Calculated properties

Within hybrid DFT (HSE06), an O vacancy near the SiO<sub>2</sub>/4H-SiC(11-20) interface (within a-SiO<sub>2</sub>, 3.9 Å beyond interface 1, first shell of 2 Si) (remark: one site in one model; one charge is only metastable; this method missed its lab check; includes rebonding) is found to have an optical transition level for charge +1 → 0 above E<sub>V</sub> of 4H-SiC of 3.41 eV, a reorganisation energy released in charge state 0 after vertical charge transition from +1 of 4.86 eV and a configuration-coordinate difference ΔQ between the +1 and 0 charge states of 10.1 amu^½ Å.